First-principles data

Calculations on substitutional Sb (Sb(Ni)) in cubic Ni [Fm-3m, cubic] with RPBE yield a site-projected magnetic moment at the solute, μ_solute of 0.0 μB and a total magnetization change on defect formation of -2.9 μB.
With RPBE, we obtain for substitutional Re (Re(Fe)) in bcc Fe a site-projected magnetic moment at the solute, μ_solute of -0.5 μB and a total magnetization change on defect formation of -2.0 μB.